Simulation summary

In-site Ti near the a-HfO₂/a-In₂O₃ interface, distance from interface 1 into the amorphous In₂O₃: 3.0 Å / TASK (remark: one site in one model; the glass itself may hold the carrier; the same calculation in HSE06 missed its lab check) / (+3/+1) charge transition level above the VBM of amorphous In₂O₃: 0.53 eV